Computed values

With WC, we obtain for RhCd2 [P4/mmm] a ΔE$_{f}$ of -0.13 eV/atom.
With PBEsol, we obtain for monoclinic Ge5 Si7 [Cm, monoclinic] a volume per atom of 21.2 Å³ per atom.
With HSE06, we obtain for cubic O3 W1 [Pm$\bar{3}$m, cubic] a calculated lowest direct band-gap energy E$_{dir}$ of 2.757 eV. In experiments on O3 W1 (P21/c), the smallest direct gap is 3.5 eV (direct optical gap, photoelectrochemical).
With PET-OMat-S (machine-learned potential), we obtain for trigonal Au5 Cu1 Sn6 [P$\bar{3}$m1, trigonal] (remark: without LO-TO splitting) a highest Γ-point phonon frequency of 207 cm-1.